| formula | system | method | remark | result |
|---|---|---|---|---|
| freestanding HfO₂ membrane with (001) faces and 6 cation layers, derived from the polar oIII polymorph (Pca2_1) | polar axis [001], 1 HF added to each side of the 26 Å² surface cell, positive and negative refer to the as-cut polarization | r2SCAN+rVV10 | not checked against measurements; the film left that phase as it relaxed, and what it became depends on the search; sensitive to the arrangement of H; the k-mesh can miss a band edge | ionization energy of the negative polar surface 7.76 eV; electron affinity of the negative polar surface 3.09 eV |
| a free-standing (100) film of 4 cation layers cut from cubic (fluorite, Fm-3m) CeO2 | bare | HSE06 on r2SCAN+rVV10 geometries | not checked against measurements; the k-mesh can miss a band edge | ionization energy averaged over both surfaces 7.80 eV; mean of the top- and bottom-surface EAs 4.62 eV; calculated bandgap (counting any surface states) 3.19 eV |